[MS0] monoclinic zirconium tantalum carbide Zr4Ta2C5(010) surface (space group C2/m, #12), thickness t = 9.7 Å: average DOS within approximately ±0.2 eV of the Fermi level = 0.580 states/eV per atom
[HSE] tetragonal Sn3AsTe2(110) surface (space group I4/mmm, #139), thickness t = 9.1 Å: average DOS within approximately ±0.2 eV of the Fermi level = 0.368 states/eV per atom
[r²SCAN] rhombohedral intermetallic Ru5Rh(10-10) surface (space group R32, #155), thickness t = 4.0 Å: average DOS within approximately ±0.2 eV of the Fermi level = 1.469 states/eV per atom
[BEEF-vdW] monoclinic intermetallic Ba2Mg3Pt2 (space group C2/m, #12): average DOS within approximately ±0.2 eV of the Fermi level = 0.487 states/eV per atom
[r²SCAN] cubic intermetallic Mn3Co(110) surface (space group Fm-3m, #225), thickness t = 7.9 Å: average DOS within approximately ±0.2 eV of the Fermi level = 0.566 states/eV per atom, spin polarization near EF = -40.37 %, largest on-site spin moment = 3.966 μ_B
[r2SCAN+rVV10] CoCu8 (space group I4/mmm): average DOS within approximately ±0.2 eV of the Fermi level = 0.326 states/eV per atom, spin polarization near EF = -9.88 %, largest on-site spin moment = 1.851 μ_B
[optB88-vdW] monoclinic titanium vanadium nitride Ti2VN3(010) surface (space group P2_1/m, #11), thickness t = 8.8 Å: average DOS within approximately ±0.2 eV of the Fermi level = 0.463 states/eV per atom
[r2SCAN+rVV10] La6Al7 (space group R-3m), (10-11) surface, 9.9 Å film: average DOS within approximately ±0.2 eV of the Fermi level = 0.868 states/eV per atom
[optPBE-vdW] triclinic intermetallic Pd7Cu4In(001) surface (space group P-1, #2), thickness t = 6.6 Å (remark: doubtful): average DOS within approximately ±0.2 eV of the Fermi level = 0.706 states/eV per atom
[HSE] MnSbTe (space group P3m1), sheet, 3 layers: average DOS within approximately ±0.2 eV of the Fermi level = 0.400 states/eV per atom, spin polarization near EF = -2.48 %, largest on-site spin moment = 3.895 μ_B
[r²SCAN] HfTiMoNi (space group P4mm), (110) surface, 6.7 Å film: average DOS within approximately ±0.2 eV of the Fermi level = 1.036 states/eV per atom
[r²SCAN] intermetallic ScHfSn, (100) thin film, ~8 Å thick ({110} of the parent tetragonal lattice), outermost Sc replaced by Ti: average DOS within approximately ±0.2 eV of the Fermi level = 0.737 states/eV per atom, spin polarization near EF = 39.22 %, largest on-site spin moment = 1.208 μ_B
[GGA-PBEsol] monoclinic tin bismuth selenide Sn5BiSe6(010) surface (space group C2/m, #12), thickness t = 12.4 Å: average DOS within approximately ±0.2 eV of the Fermi level = 0.315 states/eV per atom
[r²SCAN] tetragonal intermetallic Zr2InAl (space group I-4m2, #119): average DOS within approximately ±0.2 eV of the Fermi level = 0.496 states/eV per atom, average band velocity magnitude at EF = 3.243 10⁵ m/s
[DFT-LDA] iridium manganese telluride Ir2MnTe6, (010) thin film, slab thickness of about 8 Å, indexed in the ordered cell, Ir atoms nearest the surface replaced with Rh: average DOS within approximately ±0.2 eV of the Fermi level = 0.621 states/eV per atom, spin polarization near EF = -5.47 %, largest on-site spin moment = 3.125 μ_B
[MS1] tetragonal intermetallic FeCo5Zn2(100) surface (space group I4/mmm, #139), thickness t = 9.8 Å: average DOS within approximately ±0.2 eV of the Fermi level = 0.483 states/eV per atom, spin polarization near EF = -30.20 %, largest on-site spin moment = 2.941 μ_B
[LDA (VWN)] intermetallic Ca3Mg4Y2, (0001) thin film, film thickness ~10 Å, plane indexed on the ordered lattice: average DOS within approximately ±0.2 eV of the Fermi level = 1.034 states/eV per atom
[WC] intermetallic HfCo6Zn5, (010) thin film, ≈12-Å-thick layer, film plane {110} in the underlying cubic frame: average DOS within approximately ±0.2 eV of the Fermi level = 1.333 states/eV per atom
[WC] vanadium thallium fluoride VTlF2, (11-20) thin film, film thickness ~10 Å, plane indexed on the ordered lattice: average DOS within approximately ±0.2 eV of the Fermi level = 0.366 states/eV per atom, spin polarization near EF = 58.97 %, largest on-site spin moment = 2.958 μ_B
[HSE] tetragonal intermetallic CoGa2 (space group I4/mmm, #139): average DOS within approximately ±0.2 eV of the Fermi level = 0.409 states/eV per atom
[vdW-DF-cx] tetragonal lanthanum rhodium nickel silicide LaRhNiSi2 (space group P4/nmm, #129): average DOS within approximately ±0.2 eV of the Fermi level = 0.412 states/eV per atom
[DFT-LDA] tetragonal intermetallic Y8Ti(101) surface (space group I4/mmm, #139), thickness t = 8.8 Å: average DOS within approximately ±0.2 eV of the Fermi level = 1.818 states/eV per atom
[r2SCAN+rVV10] monoclinic intermetallic PtNiZn3(001) surface (space group C2/c, #15), thickness t = 8.6 Å: average DOS within approximately ±0.2 eV of the Fermi level = 0.381 states/eV per atom
[HSE] NbW2S4Te2 (space group Cm), sheet, 1 layer: average DOS within approximately ±0.2 eV of the Fermi level = 0.257 states/eV per atom
[GGA-PBEsol] lanthanum rhodium palladium phosphide LaRhPdP2, (100) thin film, film thickness ~8 Å, plane indexed on the ordered lattice: average DOS within approximately ±0.2 eV of the Fermi level = 0.619 states/eV per atom
[MS-PBEl] manganese aluminum, (100) thin film, slab thickness of about 8 Å, indexed in the ordered cell, Al atoms nearest the surface replaced with Sn: average DOS within approximately ±0.2 eV of the Fermi level = 0.607 states/eV per atom, spin polarization near EF = -20.44 %, largest on-site spin moment = 2.821 μ_B
[GGA-PBEsol] tetragonal Sc5GeS4(001) surface (space group I4/m, #87), thickness t = 10.4 Å: average DOS within approximately ±0.2 eV of the Fermi level = 0.382 states/eV per atom
[GGA-PBEsol] trigonal intermetallic Ti3IrCo2(10-10) surface (space group P-3m1, #164), thickness t = 11.0 Å: average DOS within approximately ±0.2 eV of the Fermi level = 0.844 states/eV per atom, spin polarization near EF = 16.09 %, largest on-site spin moment = 1.056 μ_B
[HSE] tetragonal intermetallic RuRh2NiAl4 (space group P4mm, #99): average DOS within approximately ±0.2 eV of the Fermi level = 0.166 states/eV per atom
[DFT-LDA] monoclinic Zr3S2Se3Te (space group Cm, #8): average DOS within approximately ±0.2 eV of the Fermi level = 0.122 states/eV per atom
[HSE06+D3(BJ)] rhombohedral ScHCl (space group R-3m, #166), ultrathin sheet, 2-layer: average DOS within approximately ±0.2 eV of the Fermi level = 0.156 states/eV per atom
[HSE] orthorhombic palladium indium antimonide Pd3In2Sb(100) surface (space group Cmcm, #63), thickness t = 12.2 Å: average DOS within approximately ±0.2 eV of the Fermi level = 0.409 states/eV per atom